{"formula": "Ca2MgNi3As4", "sg": "P-4m2, No. 115", "xc": "DFT-r2SCAN", "electrons per atom (filled shells, Ni 3d)": 8.9, "band centre from the Fermi level (filled shells, Ni 3d) [eV]": -1.98, "electrons per atom (filled shells, As 4s)": 1.7, "band centre from the Fermi level (filled shells, As 4s) [eV]": -11.56, "electrons per atom (filled shells, As 4p)": 4.2, "band centre from the Fermi level (filled shells, As 4p) [eV]": -3.80}
{"formula": "Ag5Au5In", "sg": "P-1, No. 2", "xc": "DFT-r2SCAN", "electrons per atom (filled shells, Ag 4d)": 9.9, "band centre from the Fermi level (filled shells, Ag 4d) [eV]": -4.70, "electrons per atom (filled shells, Au 5d)": 9.8, "band centre from the Fermi level (filled shells, Au 5d) [eV]": -4.27, "electrons per atom (filled shells, In 5s)": 1.4, "band centre from the Fermi level (filled shells, In 5s) [eV]": -5.83}